First-principles data

Crystal  Space group  Case  Method  Remark  Result
clean Si(001)-(2×1) under +3.0% biaxial strain  -  reaction As (adatom) + Si (top layer) → As (top layer) + Si (adatom) (incorporation of an adatom), A = 2.51 nm² per surface cell  r2SCAN+rVV10  not checked against measurements; a bare dimer is flat rather than buckled in some state; on this stretched face a flat dimer may be lower  E_incorp (negative if energetically favourable) -0.33 eV
aqueous [Zn(OH)3(H2O)]⁻  -  distorted tetrahedral, singlet  ωB97M-V/SMD//B3LYP-D4 with no outer waters  -  highest occupied MO energy -9.768 eV; LUMO energy level (E_LUMO, potentially a diffuse state) 0.806 eV; solvation free energy (continuum model) -361.9 kJ mol⁻¹; dipole moment (origin at the center of mass) 9.15 D
a-Si₃N₄ with 4.3 NH₂/nm² and 4.3 NH/nm²  -  C atom (bonded to 2 H and 2 C; one of 2 alike) of intact adsorbed butanal, areal coverage of 0.86 per square nanometer  r2SCAN+rVV10  one small patch, and a learned potential made the glass; the surface is metastable, as it has a lower form; at best metastable, as a reacted form is lower  shortest C–H bond 1.09 Å; longest C-H bond distance 1.10 Å; length of the C–C bond 1.52 Å; height z (z = 0 at the top heavy atom of the adsorbate-free surface) 1.9 Å
Si₂H₆ adsorbed at the bare (110) facet of NiAl  -  1.08 intact molecules per nm²  RPBE  the same calculation in r2SCAN+rVV10 missed its lab check; partly dissociated, with a bond stretched by over 18%  adsorption energy (negative if bound) -1.02 eV
low-density non-crystalline InGaZnO₄ (mass density 5.24 g/cm³)  -  O atom (bonded to 2 Ga and 1 Zn; 3.43 Å from the defect) at an O vacancy (charge +2; the missing O was bonded to 2 Ga and 1 Zn; nearest metals Ga at 2.3 Å, Ga at 2.8 Å, Zn at 3.4 Å and In at 4.0 Å)  HSE06 on r2SCAN geometries  such values missed their lab check; a learned potential made the glass  NQCC C_Q for ¹⁷O 3.89 MHz
Si0.5Ge0.5(100)-(2×1), with one Cl on each dimer atom  -  recoil ejection of SiCl from the surface, kick along the outward normal to the group SiCl as a whole, which has 1 Si-Si and 2 Si-Ge bonds to the surface and whose Si lies 2.05 Å below the highest atom, 1.22 nm² cell at 0 K, one trajectory after a recoil of 7.958 eV  r2SCAN molecular dynamics  -  magnetic moment summed over the atomic spheres of the SiCl at 125.78 fs 0.19 Bohr magnetons; magnetic moment summed over the atomic spheres of the SiCl at 156.07 fs 0.18 Bohr magnetons; magnetic moment summed over the atomic spheres of the SiCl at 190.86 fs 0.25 Bohr magnetons
Ga₂O₃  C2/m  β-Ga2O3 structure type with b < c < a and β = 104°, under (100) biaxial tension, equal in-plane strains, zero out-of-plane normal stress  r2SCAN  past the first instability in r2SCAN  minimum acoustic tensor eigenvalue ρv² under 8% biaxial strain -51.8 GPa
appearance of Cl⁺ from gaseous CuCl(OH) under electron impact (co-products: Cu(OH) + 2 e⁻)  -  -  PBE0-D3(BJ)//ωB97X-D3(BJ)  not checked against measurements; the double hybrid and the other functionals disagree  thermochemical threshold at 0 K 16.26 eV
amorphous-phase In₂O₃  -  O atom (bonded to 3 In; 2.49 Å from the defect) at interstitial H (charge -1; as H on metal; nearest metals In at 2.0 Å, In at 2.0 Å, In at 2.6 Å, In at 2.8 Å and In at 3.4 Å)  LAK on r2SCAN geometries  such values missed their lab check; a learned potential made the glass; usually not the lowest form at this charge  NQCC C_Q for ¹⁷O 6.03 MHz
CH₂* + C2* formation from CH₂CC* on the (101̄1) plane of ε-TaN with a terminating N layer  -  -  harmonic transition-state theory on RPBE//rev-vdW-DF2  -  log10 of the forward rate coefficient in s⁻¹ at 200 °C -1.7; log10 of the forward rate coefficient in s⁻¹ at 300 °C 0.9; log10 of the forward rate coefficient in s⁻¹ at 400 °C 2.8; log10 of the reverse reaction rate per site in s⁻¹ at unit coverages and 300 °C 0.9
gaseous Ta(NtBu)(NEt2)  -  name: (tert-butylimido)(diethylamido)tantalum  binary-encounter-Bethe (BEB) theory on Hartree-Fock orbitals with an ωB97M-V threshold  not checked against measurements; Hartree-Fock's electronic state may differ from DFT's  Maxwell-averaged electron ionisation rate coefficient ⟨σv⟩ at Te = 2 eV 2e-15 m³/s; Maxwell-averaged electron ionisation rate coefficient ⟨σv⟩ at Te = 3 eV 1e-14 m³/s; Maxwell-averaged electron ionisation rate coefficient ⟨σv⟩ at Te = 5 eV 4.9e-14 m³/s; Maxwell-averaged electron ionisation rate coefficient ⟨σv⟩ at Te = 10 eV 2.2e-13 m³/s
slab model of the orthorhombic Pca21 ZrO₂ (001) surface (free-standing, 2 cation layers)  -  polar axis along c, 2 × (O → 2 F) per face per 27 Å² cell, face polarity as cut  HSE06 on r2SCAN+rVV10 geometries  not checked against measurements  parent bulk phase energy with the monoclinic (P21/c) bulk set to zero 62.7 meV per cation
diamond cubic Si  -  vacancy-mediated As diffusion on the Si sublattice, path: the lowest for long-range travel, charge 0  DD-r2SCAN  -  migration barrier 1.21 eV
amorphous oxide with a metal composition of In:Ga:Zn = 2:1:2  -  O atom (bonded to 3 In and 1 Zn at 2.00 to 2.39 Å), pristine, quenched model 4  r2SCAN  such values missed their lab check; a learned potential made the glass  NQCC C_Q for ¹⁷O 2.09 MHz; asymmetry parameter of the nuclear quadrupole interaction 0.27
clean Ru(0001)  -  reaction Ru(chd)(CO)3 → C9H7O3Ru* + H* (by C-H scission; Ru(chd)(CO)3 = tricarbonyl(1,3-cyclohexadiene)ruthenium) at a full inhibitor layer of acetylacetone (enol) (bound by Hacac → C5H7O2* + ½ H2; 2.5 per nm²), A = 1.57 nm² per cell  rev-vdW-DF2//r2SCAN+rVV10  not checked against measurements; the inhibitors move aside, over an unknown barrier  transition-state level, with the zero of energy at the separated reactants 0.80 eV; transition-state energy relative to the adsorbed state 1.47 eV; ΔETS = ETS(with inhibitor) − ETS(without inhibitor), best site on each surface 3.21 eV; ΔEr for forming the adsorbed products from the non-interacting reactants 0.44 eV
monoclinic HfO2  P21/c  Al on Hf's site, charge 0, spin 1/2, about C1 symmetry, nucleus: O with 1 Al at 1.85 Å and 2 Hf at 2.03 to 2.13 Å, 2.65 Å from the atom with the most spin  HSE06  a lower, rearranged state exists  p-orbital spin population in the atom's PAW sphere 0.030 electrons
the gas-phase dissociative ionization e⁻ + MoO2(Me-amd)2 → MoO(Me-amd)2 + O⁺ + 2 e⁻  -  Me-amd: N,N'-dimethylacetamidinato  PBE0-D3(BJ)//ωB97X-D3(BJ)  not checked against measurements  thermochemical threshold at 0 K 18.75 eV
bilayer of WSSe (S-W-Se from the bottom) on WSSe (Se-W-S from the bottom) midway between AbA BcB and AbA CaC stacking  -  anions in capital letters, lowest plane first, gate-doped equally from both sides, carrier distribution at 300 K, atoms not allowed to move  rev-vdW-DF2 with spin-orbit coupling  not checked against measurements  electronic free energy relative to AbA BcB stacking at an electron density of 3×10¹³ cm⁻² 16.74 meV per unit cell
gas-phase dissociation SeMe(CF3) → Se(CF3) + CH3  -  -  B2GP-PLYP-D3(BJ)//ωB97X-D3(BJ)  not checked against measurements  0 K bond dissociation energy 2.74 eV
the gas-phase dissociative ionization e⁻ + Ir(hfac)(C2H4)2 → Ir(C2H4)2⁺ + hfac + 2 e⁻  -  hfac: hexafluoroacetylacetonato  B2GP-PLYP-D3(BJ)//ωB97X-D3(BJ)  not checked against measurements; a ground state's spin is unsure  thermochemical threshold at 0 K 11.82 eV
Mn-decorated coherent Rh(111)/Ru(0001) interface  -  areal solute density 1/0.75 nm⁻², commensurate 1:1 surface cells, θ = 0°, ε(Ru) = -0.6%, -0.6%  PBEsol  the same calculation in r2SCAN missed its lab check; an idealized interface, with no sites tried inside the Ru; the conductor would break within itself first  ΔW_sep per solute atom (Rice-Wang), solute on the Rh fracture surface, negative for embrittlement -0.04 eV
reaction I2* → 2 I* on Ni-terminated δ-Ni2Si(100) (axes b < a < c)  -  -  harmonic transition-state theory on RPBE//rev-vdW-DF2  the saddle is mainly another motion than the bond's breaking; a reactant or product has no intact minimum  log10 of the reverse reaction rate per site in s⁻¹ at unit coverages and 300 °C -6.5
gaseous Si3H8  -  name: trisilane  ωB97X-D3(BJ)  -  Hirshfeld atomic charge of central Si 0.12 e; Hirshfeld partial charge of each terminal H ligand at the Si center -0.06 e; Hirshfeld charge on each silyl ligand 0.00 e
aqueous conversion of [Cu(CH4N2O)(H2O)2]⁺ (distorted T-shaped, singlet, ligand bound by 1 carbonyl O) to [Cu(CH4N2O)(H2O)3]⁺ (tetrahedral, singlet, ligand bound by 1 amide N)  -  balanced by liquid water; ligand, in any protonation state: urea  r2SCAN-D4/SMD//B3LYP-D4 with no outer waters  not checked against measurements  ΔG⦵ at 25 °C 15.6 kJ mol⁻¹
dissociation of adsorbed AlBr₂I into adsorbed AlBrI and an adsorbed Br atom on Al-terminated γ-TiAl(110)  -  -  optB88-vdW//rev-vdW-DF2  the same calculation in rev-vdW-DF2 missed its lab check  intrinsic activation energy of the surface step, from the adsorbed reactant 0.07 eV; TS energy vs. gas-phase reactant -2.09 eV
zinc-blende GaP  -  point defect As_{P}, 1 × 10²⁰ neutral defects per cubic centimeter  r2SCAN + T-matrix and Boltzmann transport  this method missed its lab check  lattice thermal conductivity κL at 300 K for a boundary mean free path of 20 nm 7.29 W/m·K; lattice thermal conductivity κL at 300 K for a boundary mean free path of 100 nm 17.7 W/m·K; lattice thermal conductivity κL at 300 K for a boundary mean free path of 1000 nm 39.3 W/m·K
L12 Al3Sc  Pm-3m  Nb on Al's site  r2SCAN  not checked against measurements  relaxation volume 7.5 Å³; biaxial strain coefficient of the defect formation energy ((001) plane, tensile positive), lowest value over all orientations -96 meV/%; maximum dE_f/dε over defect orientations for biaxial tensile strain in the (001) plane -18 meV/%; lowest slope of formation energy vs. tensile strain among defect orientations, uniaxial stress along [100] -73 meV/%; maximum ∂E_form/∂ε over orientations, uniaxial tension along [100] with lateral relaxation -7 meV/%
isolated neutral H–Ir atom pair  -  ΔE = E_pair − ΣE_atom, lowest electronic state identified  scalar-relativistic r2SCAN  not checked against measurements; lacks spin-orbit coupling, which matters here  pair interaction energy at an interatomic distance of 0.45 Å 180.0 eV; pair interaction energy at an interatomic distance of 0.5 Å 131.2 eV; pair interaction energy at an interatomic distance of 0.6 Å 71.42 eV; pair interaction energy at an interatomic distance of 0.7 Å 39.54 eV; pair interaction energy at an interatomic distance of 0.8 Å 21.65 eV; pair interaction energy at an interatomic distance of 0.9 Å 11.19 eV
layered hexagonal Al₀.₆₇Sc₀.₃₃N (layers constrained to be planar) co-doped with 8.33% Be on the cation sublattice and 8.33% O on the anion sublattice  -  zero stress, one Al₂₈Sc₁₆Be₄N₄₄O₄ special quasirandom structure (SQS)  r2SCAN+rVV10  -  average volume per cation 21.52 Å³; c-to-a ratio 1.279
clean Cu(111)  -  reaction RuO4 → RuO3* + O* at a full inhibitor layer of 3-hexyne (bound by hexyne → C6H9* + ½ H2; 2.7 per nm²), less one molecule per cell,, A = 1.48 nm² per cell  rev-vdW-DF2//r2SCAN+rVV10  not checked against measurements  transition-state level, with the zero of energy at the separated reactants -2.36 eV; transition-state energy relative to the adsorbed state 0.08 eV; ΔETS = ETS(with inhibitor) − ETS(without inhibitor), best site on each surface -0.57 eV; ΔEr for forming the adsorbed products from the non-interacting reactants -2.52 eV
gas-phase dissociative ionization e⁻ + Mo(NtBu)2(NMe2) → Mo(NtBu)2⁺ + NMe2 + 2 e⁻  -  -  PBE0-D3(BJ)//ωB97X-D3(BJ)  not checked against measurements  thermochemical threshold at 0 K 9.69 eV
layered hexagonal (held flat) Ga0.75Sc0.25N with Al on 33.3% of the cation sites  -  stress-free, one quasi-random Ga20Al16Sc12N48 cell  HSE06 on r2SCAN+rVV10 geometries  not checked against measurements  energy referenced to the wurtzite polymorph 213.4 meV per formula unit